Simulation summary

- kagome-staircase Ni3V2O8, substitutional F on the O site (F_O) (site 2 of 3), 1 in 16: DFT-PBEsol net spin moment of the cell 11 μB, largest spin moment on one atom 1.457 μB
- tetragonal Ti5Se4 (I4/m), substitutional Zr on the Ti site (Zr_Ti) (7-fold site), 1 in 15: optB88-vdW (remark: doubtful: it includes the strain energy of another functional's geometry) substitution energy -0.01 eV
- orthorhombic Ni2B (Pnma), (001) surface, 6.2 Å film: DFT-HSE06 work function 4.84 eV
- monoclinic Ba4PtP (C2/c): vdW-DF3-opt2 (remark: doubtful: it includes the strain energy of another functional's geometry) formation energy -0.68 eV per atom